First-principles data

Compound & Space group & System & Theory & Remark & Result \\
\hline
N4 Ti3 V2 & #12 & (110)-oriented surface, 11.1 Å film & DFT-r2SCAN & - & density of states within about 0.2 eV of the Fermi level 0.415 states/eV per atom \\
SrRhGa & P4/nmm & (100) surface, 8.7 Å film & optB88-vdW & doubtful & density of states within about 0.2 eV of the Fermi level 0.524 states/eV per atom \\
Fe1 Ge1 Hf1 & #129 & (100)-oriented surface, 9.6 Å film & DFT-r2SCAN & - & density of states within about 0.2 eV of the Fermi level 0.635 states/eV per atom; spin polarisation near the Fermi level -12.50 %; largest spin moment on one atom 2.765 μB \\
Ge1 Ni3 Se4 & #121 & (100)-oriented surface, 13.4 Å film & DFT-r2SCAN & - & density of states within about 0.2 eV of the Fermi level 0.692 states/eV per atom \\
Bi1 Cu2 Sn1 & #164 & - & DFT-PBEsol & - & density of states within about 0.2 eV of the Fermi level 0.396 states/eV per atom \\
Au3 Ga6 Sr2 & #189 & (10-10)-oriented surface, 13.6 Å film & DFT-r2SCAN & - & density of states within about 0.2 eV of the Fermi level 0.356 states/eV per atom \\
Ba2 Sr2 Zn1 & #139 & (101)-oriented surface, 12.1 Å film & r2SCAN+SOC & - & density of states within about 0.2 eV of the Fermi level 1.393 states/eV per atom \\
Mg1 Sr5 & #155 & (10-10)-oriented surface, 8.1 Å film & DFT-r2SCAN & - & density of states within about 0.2 eV of the Fermi level 1.166 states/eV per atom \\